First-principles data

HfZr<sub>2</sub>GeO<sub>8</sub> (Amm2), at 3 gigapascals by r2SCAN meta-GGA → unit-cell parameter a 3.567 angstrom, length of lattice vector b 6.861 angstrom, unit-cell edge length c 10.58 angstrom, volumetric mass density 7.204 g/cc, nearest-neighbor distance averaged over all atoms 1.955 angstrom, minimum first-shell coordination distance d<sub>min</sub> of Zr 1.921 angstrom
GdY<sub>2</sub>Ni<sub>3</sub>Ga (Cmcm) by PBE+U → unit-cell parameter a 4.115 angstrom, length of lattice vector b 9.892 angstrom, unit-cell edge length c 13.23 angstrom
GeSiN2O (Cm) by DFT (PBE) → unit-cell parameter a 5.673 angstrom, length of lattice vector b 9.167 angstrom, unit-cell edge length c 5.034 angstrom, volumetric mass density 3.672 g/cc, nearest-neighbor distance averaged over all atoms 1.721 angstrom, conventional unit-cell parameter β 90.52 deg
ordered Ge<sub>0.875</sub>Si<sub>0.125</sub> (P3m1) by DFT (PBEsol) → unit-cell parameter a 3.988 angstrom, unit-cell edge length c 26.17 angstrom, volumetric mass density 4.942 g/cc, nearest-neighbor distance averaged over all atoms 2.437 angstrom